First-principles data

Crystal	Space group	Functional	Remark	B$_{0}$ [GPa]
monoclinic AuAsTe	Cm	PET-OMAD-S (machine-learned potential)	-	48
Ag8Al3Ga3	Pm	PET-MAD-S 1.6 (machine-learned potential)	-	84
trigonal La$_{2}$PdAl$_{6}$	P-3m1	GGA-PBEsol	-	79
trigonal Ru$_{5}$Co$_{3}$	P3m1	r²SCAN	doubtful	274
triclinic CuInTeS	P1	r²SCAN	-	58
orthorhombic Nb$_{5}$Ni	Cmmm	PET-OMat-S (machine-learned potential)	-	178
tetragonal SrCa$_{2}$Au$_{3}$	P4/mmm	PET-MAD-S 1.6 (machine-learned potential)	-	49
tetragonal HfTa$_{2}$Si$_{2}$	P4/mbm	GGA-PBEsol	-	200